Computed values

revTPSS predicts that In₂Au₃Sb₅ (space group R3m) (remark: doubtful: it includes the strain energy of another functional's geometry) has a formation energy per atom of 0.2 eV/atom.
DFT (PBEsol) predicts that Sc₂CrN₂O₂ (space group P-6m2) has a formation energy per atom of -2.0 eV/atom.
DFT (r2SCAN) gives antiperovskite Fe₃AlC (remark: doubtful: it includes the strain energy of another functional's geometry) a formation energy per atom of 0.0 eV/atom.
DFT (PBE) predicts that Mg₂STe (space group P-6m2) has a formation energy per atom of -1.0 eV/atom.
DFT (PBE) gives ErCr₆In₆ (space group Cmmm) a formation energy per atom of 0.2 eV/atom.
DFT (PBEsol) gives Th₂Ge (space group I4/mcm) a formation energy per atom of -0.6 eV/atom.
PET-OMat-S (machine-learned potential) predicts that PtSnWS₆ (space group P3m1) (remark: doubtful: it includes the strain energy of another functional's geometry) has a formation energy per atom of -0.3 eV/atom.
SevenNet-0 (machine-learned potential) gives GeSi₃O₈ (space group R3m) a formation energy per atom of -2.5 eV/atom.
vdW-DF-cx predicts that ZnNTe₃ (space group C2/m) (remark: doubtful: it includes the strain energy of another functional's geometry) has a formation energy per atom of 0.3 eV/atom.
PBE+D3(BJ) gives VWSSe₃ (space group P3m1) a formation energy per atom of -0.7 eV/atom.
r²SCAN+rVV10 predicts that TaMoSSe₃ (space group P3m1) (remark: doubtful: it includes the strain energy of another functional's geometry) has a formation energy per atom of -0.9 eV/atom.
LAK gives InScAl₂O₆ (space group Cm) (remark: doubtful: it includes the strain energy of another functional's geometry) a formation energy per atom of -3.0 eV/atom.
revPBE predicts that NaBiS₂ (space group R-3m) has a formation energy per atom of -0.8 eV/atom.
SevenNet-0+D3(BJ) (machine-learned potential) predicts that BiSb₃SeTe₅ (space group Cm) has a formation energy per atom of -0.2 eV/atom.
DFT (PBE) predicts that RbHg2BO3F2 (space group R32) has a formation energy per atom of -1.5 eV/atom.
Experimentally, Ta5Si3 (I4/mcm) has a formation enthalpy of -76 kcal/mol (298 K). DFT (PBE) predicts that hexagonal Ta₅Si₃ (space group P6₃/mcm) has a formation energy per atom of -0.5 eV/atom.